Calculated properties

Compound; Space group; Case; Functional; Remark; Formation energy [eV]
Ni2AgAl3; P4/mmm; neutral Ni-on-Ag antisite, 24-atom cell, from the pure elements; r2SCAN; -; -0.57
Mn2Cl2BrI; Cm; neutral Cl vacancy (site 1 of 2), 24-atom cell, from the pure elements; rVV10; doubtful: the cell, or its vacuum, may be too small for this result; 3.68